| Formula | Space group | Case | Functional | Remark | Result | observed |
|---|---|---|---|---|---|---|
| In2Fe4O9 | Pbam | - | PBE+U | - | atomic volume 15.5 Å3/atom | - |
| SrTiO3 | P4mm | +1.6% biaxial strain in the (001) plane, other dimensions held | PBEsol | doubtful | mh* (harmonic average over directions) 1.176 mₑ | - |
| FeTaTe4 | P2/m | - | rev-vdW-DF2 | - | atomic volume 25.7 Å3/atom | - |
| SnGe3Si12 | R3m | biaxial ε∥ = +0.75%, (0001) plane | r2SCAN | - | lattice parameter along the a axis 3.951 Å; unit-cell parameter c 76.80 Å; density 3.232 g/cm³; average distance from each atom to its closest neighbor 2.384 Å; min. Ge–1NN distance 2.407 Å; longest Ge–X distance (X = first-shell neighbor) 2.415 Å | - |
| PtPd4NiSi3 | Pm | - | PBEsol | - | formation energy -0.66 eV per atom | - |
| La | Fm-3m | at 8 GPa | PBE | - | N(E) within ~0.2 eV of EF 1.615 states/eV per atom; average vF 5.361 10⁵ m/s | - |
| InAlPAs | R3m | biaxial ε∥ = -0.5%, (0001) plane | LDA | - | mh* (harmonic average over directions) 0.155 mₑ; energy difference ΔE with respect to the unstrained lattice 0.549 meV/atom; avg. in-plane stress (+ = tension) -0.759 GPa | - |
| h-boron nitride | P63/mmc | +3% axial strain along [0001] at fixed cross-section | LDA | doubtful | mh* (harmonic average over directions) 0.987 mₑ | - |
| cuprite cuprous oxide | - | uniaxial strain ∥ [111]: +3% | PBE+U | without LO-TO splitting | highest optical phonon frequency at Γ 596 cm-1 | unstrained Cu2O (Pn-3m): highest zone-centre phonon 79 meV (Γ4- (Γ15-) mode) |
| NbWTe3S | - | 2D slab | PBEsol | - | workfunction 5.01 eV | - |
| Ge3Ga2Te6 | R3m | - | vdW-DF-cx | - | N(E) within ~0.4 eV of EF 0.312 states/eV per atom | - |
| TiHf2NbO8 | P2 | - | MACE-MPA-0 (machine-learned potential) | - | formation energy -3.30 eV per atom | - |